First-principles data

At the r²SCAN level, Cs2PtC2 in P-3m1 shows a density of 5.51 g/cm³, an energy above competing phases of -50 meV/atom and a cohesive energy of 4.63 eV/atom. At the PBEsol level, Cu5Ge in R32 shows a density of 9.10 g/cm³, an energy above competing phases of -4 meV/atom and a states at Fermi level of 0.30 per eV per atom. According to r²SCAN+U, triclinic AgCoF6 in No. 2 has a density of 4.45 g/cm³ and an energy above competing phases of 15 meV/atom. At the r²SCAN level, Ho3CrO6 in R-3 shows a density of 8.10 g/cm³ and an energy above competing phases of 28 meV/atom. At the r²SCAN level, orthorhombic LiN in No. 71 shows a density of 1.94 g/cm³, an energy above competing phases of -42 meV/atom, a cohesive energy of 3.57 eV/atom and a states at Fermi level of 0.18 per eV per atom. At the r²SCAN level, Mo2O3 in R-3c shows a density of 7.62 g/cm³, an energy above competing phases of 27 meV/atom, a cohesive energy of 5.83 eV/atom and a states at Fermi level of 0.12 per eV per atom. According to r²SCAN+rVV10, triclinic Ag4Cd3Sn2Se9 in No. 1 (treated as non-magnetic) has a density of 5.72 g/cm³, a cohesive energy of 3.06 eV/atom and a states at Fermi level of 0.005 per eV per atom. According to r²SCAN+rVV10, orthorhombic La4SiO2 in No. 63 has a density of 6.51 g/cm³, an energy above competing phases of 57 meV/atom, a cohesive energy of 5.90 eV/atom and a states at Fermi level of 0.43 per eV per atom. According to r²SCAN, antiperovskite Ni3ZnC has a density of 8.06 g/cm³, an energy above competing phases of 108 meV/atom and a states at Fermi level of 0.88 per eV per atom. According to r²SCAN+rVV10, Sr-celsian (SrAl2Si2O8) in No. 15 has a density of 3.10 g/cm³, an energy above competing phases of 10 meV/atom and a cohesive energy of 6.51 eV/atom. Experiment gives it a density of 3.08 g/cm³ (monocelsian). At the r²SCAN level, orthorhombic Ga3SiCN3 in No. 31 shows a density of 5.47 g/cm³, an energy above competing phases of 70 meV/atom and a cohesive energy of 4.97 eV/atom. At the r²SCAN level, Fe5Ga3 in Cmmm shows a density of 7.98 g/cm³, an energy above competing phases of 28 meV/atom, a cohesive energy of 4.07 eV/atom and a states at Fermi level of 0.36 per eV per atom. At the r²SCAN+rVV10 level, monoclinic ZnBeGe2N4 in No. 7 shows a density of 5.62 g/cm³, an energy above competing phases of 21 meV/atom and a cohesive energy of 4.70 eV/atom. At the r²SCAN level, HoMnGe in Pnma shows a density of 8.25 g/cm³, an energy above competing phases of -18 meV/atom and a states at Fermi level of 0.48 per eV per atom. At the r²SCAN level, trigonal Mn3Nb6O11 in No. 164 shows a density of 6.13 g/cm³, an energy above competing phases of -37 meV/atom and a cohesive energy of 6.35 eV/atom. According to r²SCAN, rhombohedral ZnBeS2 in No. 160 has a density of 3.39 g/cm³, an energy above competing phases of 51 meV/atom and a cohesive energy of 3.85 eV/atom. At the r²SCAN+rVV10 level, NaBiS2 in R-3m shows a density of 5.26 g/cm³, an energy above competing phases of -96 meV/atom and a cohesive energy of 3.34 eV/atom. According to r²SCAN+rVV10, hexagonal LiBC in No. 194 has a density of 2.18 g/cm³, an energy above competing phases of -88 meV/atom and a cohesive energy of 5.66 eV/atom. According to r²SCAN+rVV10, monoclinic MnSb2S4 has a density of 4.31 g/cm³, an energy above competing phases of 2 meV/atom and a cohesive energy of 3.59 eV/atom. Measurements on MnSb2S4 (Pnma) find a density of 4.512 g/cm³ (single crystal, 295 K, X-ray density, single-crystal X-ray diffraction). According to r²SCAN, orthorhombic Hf2TiO6 in No. 60 has a density of 8.08 g/cm³, an energy above competing phases of 22 meV/atom and a cohesive energy of 7.45 eV/atom. At the r²SCAN level, half-Heusler YAuPb shows a density of 10.43 g/cm³, an energy above competing phases of -94 meV/atom, a cohesive energy of 4.27 eV/atom and a states at Fermi level of 0.04 per eV per atom. At the r²SCAN level, tetragonal Hg2GeSiAs4 in No. 82 shows a density of 6.72 g/cm³, an energy above competing phases of 43 meV/atom, a cohesive energy of 2.64 eV/atom and a states at Fermi level of 0.00 per eV per atom. According to r²SCAN, CaAu2Zn3 in P6/mmm has a density of 9.52 g/cm³, an energy above competing phases of 5 meV/atom, a cohesive energy of 2.70 eV/atom and a states at Fermi level of 0.36 per eV per atom. At the r²SCAN+rVV10 level, orthorhombic ZrSnF6 in No. 67 shows a density of 4.88 g/cm³, an energy above competing phases of 7 meV/atom and a cohesive energy of 5.31 eV/atom. Measurements on ZrSnF6 (phase not stated) find a density of 4.21 g/cm³ (298 K).